amorphous InGaZnO4 (cooled at 270 K/ps), Ga atom (bonded to 4 O; 3.32 Å from the defect) at interstitial H (charge -1; as a hydroxyl; nearest metals In at 2.5 Å, In at 2.5 Å, In at 2.8 Å, Zn at 2.8 Å and In at 3.0 Å) / r2SCAN (remark: such values missed their lab check; a learned potential made the glass; metals trap two of the electrons, and in HSE06 such forms are almost never as stable as charge +1) / gallium-71 quadrupolar coupling C_Q 12.4 MHz / quadrupolar asymmetry parameter η_Q 0.44